First-principles data

Formula  Case  Functional  Remark  Result
parallel bilayer of CdI2-type ZnBr2 on SnS2 in AbC BcA stacking  atomic planes listed from the bottom, A/B/C for anions, layers strained to share one in-plane unit cell  HSE06 on r2SCAN+rVV10 geometries  not checked against measurements  vacuum-aligned VBM (top-side vacuum, at fractional distance 0.32 from Γ to M) -7.398 eV; projected weight of the highest-energy valence band state on layer 1 from the bottom 98 %; projected weight of the highest-energy valence band state on layer 2 from the bottom 2 %; conduction band minimum at M relative to the top vacuum level -4.941 eV; contribution of layer 1 from the bottom to the conduction band minimum 99 %; contribution of layer 2 from the bottom to the conduction band minimum 1 %
bilayer of WSiGeN4 (N-Si-N-W-N-Ge-N from the bottom) in AbBcBbA CbBaBbC stacking  stacking order: bottom → top, anions: uppercase  DFT-LDA  not checked against measurements  VBM energy with the top-side vacuum level set to zero -5.680 eV; energy of the conduction band bottom with the top-side vacuum level set to zero -4.504 eV
an NbOI2-type monolayer of TaOBr2  relaxed from a polar start  DFT-LDA  not checked against measurements; it has no polar well  VBM energy with the top-side vacuum level set to zero -5.569 eV; energy of the conduction band bottom with the top-side vacuum level set to zero -4.715 eV
a bilayer of ZrSSe (S-Zr-Se from the bottom) on ZrSSe (Se-Zr-S from the bottom) in AcB CbA stacking  sites lettered from the bottom, anions in capitals  rev-vdW-DF2 with spin-orbit coupling  not checked against measurements  VBM at Γ relative to the vacuum level above -5.872 eV; projected weight of the highest-energy valence band state on layer 1 from the bottom 50 %; projected weight of the highest-energy valence band state on layer 2 from the bottom 50 %; conduction band minimum at M relative to the top vacuum level -5.534 eV; contribution of layer 1 from the bottom to the conduction band minimum 50 %; contribution of layer 2 from the bottom to the conduction band minimum 50 %
HfSSe on HfSe2 with the S plane at the interface (S-Hf-Se upward), AbC AbC stacking  atomic planes listed from the bottom, A/B/C for anions, layers strained to share one in-plane unit cell  HSE06 on r2SCAN+rVV10 geometries  not checked against measurements  VBM at Γ relative to the vacuum level above -6.040 eV; projected weight of the highest-energy valence band state on layer 1 from the bottom 99 %; projected weight of the highest-energy valence band state on layer 2 from the bottom 1 %; conduction band minimum at M relative to the top vacuum level -4.892 eV; contribution of layer 1 from the bottom to the conduction band minimum 80 %; contribution of layer 2 from the bottom to the conduction band minimum 20 %
an NbOI2-type monolayer of TiOBr2  relaxed from a polar start  DFT-LDA  not checked against measurements  VBM energy with the top-side vacuum level set to zero -6.761 eV; energy of the conduction band bottom with the top-side vacuum level set to zero -5.648 eV
a 4-layer stack of GaSe in AbbA BccB CbbC BaaB stacking  sites lettered from the bottom, anions in capitals  HSE06 on r2SCAN+rVV10 geometries  not checked against measurements  vacuum-aligned VBM (top-side vacuum, at fractional distance 0.08 from Γ to M) -5.750 eV; projected weight of the highest-energy valence band state on layer 1 from the bottom 13 %; projected weight of the highest-energy valence band state on layer 2 from the bottom 35 %; projected weight of the highest-energy valence band state on layer 3 from the bottom 37 %; projected weight of the highest-energy valence band state on layer 4 from the bottom 15 %; Γ-valley conduction band edge E_c relative to the vacuum level on the upper side -3.618 eV
PtSSe/PtSe2 van der Waals bilayer in AbC BcA stacking, upper PtSSe layer with S facing PtSe2, Se facing vacuum and Pt in between  atomic planes listed from the bottom, A/B/C for anions, layers strained to share one in-plane unit cell  DFT-LDA  not checked against measurements  VBM energy with the top-side vacuum level set to zero -5.042 eV; energy of the conduction band bottom with the top-side vacuum level set to zero -4.441 eV
monolayer H-MoTe2 on a polar CuBiP2S6 monolayer  √3×√3 on 1×1 cells, rotated by 30°, the polar layer strained to fit, the polar layer's dipole towards H-MoTe2, which lies on its side with the Cu  rev-vdW-DF2  not checked against measurements  VBM energy with the top-side vacuum level set to zero -5.095 eV; energy of the conduction band bottom with the top-side vacuum level set to zero -3.945 eV
antiparallel-stacked GaTe bilayer (GaSe structure) in AbbA/CbbC stacking  stacking order: bottom → top, anions: uppercase  r2SCAN+rVV10  not checked against measurements  VBM energy at 0.12 of the way from Γ to K, with the vacuum level above the slab set to zero -5.124 eV; projected weight of the highest-energy valence band state on layer 1 from the bottom 50 %; projected weight of the highest-energy valence band state on layer 2 from the bottom 50 %; conduction band minimum at M relative to the top vacuum level -3.832 eV; contribution of layer 1 from the bottom to the conduction band minimum 50 %; contribution of layer 2 from the bottom to the conduction band minimum 50 %
SnSSe/SnSe2 heterobilayer (top/bottom) in AbC/BaC stacking, upper layer Se-Sn-S bottom to top  atomic planes listed from the bottom, A/B/C for anions, layers strained to share one in-plane unit cell  rev-vdW-DF2 with spin-orbit coupling  not checked against measurements  VBM at Γ relative to the vacuum level above -6.324 eV; projected weight of the highest-energy valence band state on layer 1 from the bottom 87 %; projected weight of the highest-energy valence band state on layer 2 from the bottom 13 %; conduction band minimum at M relative to the top vacuum level -5.866 eV; contribution of layer 1 from the bottom to the conduction band minimum 65 %; contribution of layer 2 from the bottom to the conduction band minimum 35 %
5-layer stack of H-MoTe2 in AbA CaC AbA BcB CaC stacking  stacking order: bottom → top, anions: uppercase  rev-vdW-DF2  not checked against measurements  VBM energy with the top-side vacuum level set to zero -5.063 eV; energy of the conduction band bottom with the top-side vacuum level set to zero -4.290 eV